## layered hexagonal (held flat) ZnO with Li on 25% of the cation sites and Sc on 25% of the cation sites, stress-free, one quasi-random Zn24Li12Sc12O48 cell
HSE06 on r2SCAN+rVV10 geometries results
remark: not checked against measurements
valence-band maximum relative to that of the wurtzite phase, aligned at the anions: 0.21 eV
conduction band minimum relative to that of the wurtzite phase, anion-aligned: 0.06 eV

## an extra Re atom in amorphous TiN, relaxed from the largest voids, mean over sites
RPBE on r2SCAN geometries results
remark: the same calculation in r2SCAN missed its lab check; a learned potential made the glass; the glass settled further at some sites; some hops don't start from their lowest state; single hops understate the barrier to diffusion
activation energy of the lowest-barrier elementary jump: 2.22 eV
insertion energy at the transition state of the easiest hop, with respect to bulk Re: 3.80 eV